At the r2SCAN meta-GGA level, Li18Ta17ReO36 (Amm2) shows a ρ of 9.63 g/cc and a cohesive energy Ec of 6.31 eV/atom. According to r2SCAN+rVV10, Sn₂SiSe₆ (Ibam, No. 72) has a ρ of 4.47 g/cc, a decomposition energy ΔEd (compound minus competing phases) of 80 meV per atom and a cohesive energy Ec of 3.49 eV/atom. According to r2SCAN+rVV10, CuHg2BTe4 (I-4) has a ρ of 7.49 g/cc, a decomposition energy ΔEd (compound minus competing phases) of 88 meV per atom and a cohesive energy Ec of 2.73 eV/atom. According to r2SCANh, Mg7Zn16BiAs16 (C2/m) has a ρ of 5.61 g/cc and a decomposition energy ΔEd (compound minus competing phases) of 42 meV per atom.